[GGA-PBEsol] Zr2Nb2B3 in C2/m: formation energy = -0.41 eV per atom
[GGA-PBEsol] LaY2Co4In2 in C2/m, no. 12: formation energy = -0.23 eV per atom
[optPBE-vdW] Ni2Co3In3 in P-62m, no. 189 (remark: doubtful: it includes the strain energy of another functional's geometry): formation energy = 0.18 eV per atom
[WC] Ba2ZnWO6 in Fm-3m, no. 225 (remark: doubtful: it includes the strain energy of another functional's geometry): formation energy = -2.52 eV per atom
[r²SCAN] B13P2 in R-3m: formation energy = 0.07 eV per atom [lab value: formation enthalpy -167 kJ/mol (298 K)]
[r²SCAN] SnZn5Te6 in P3m1: formation energy = -0.45 eV per atom
[GGA-PBEsol] LiTaS3 in R3c: formation energy = -1.00 eV per atom
[PET-OMAD-S (machine-learned potential)] Sr3PtAl2InPb2 in Amm2, no. 38: formation energy = -0.53 eV per atom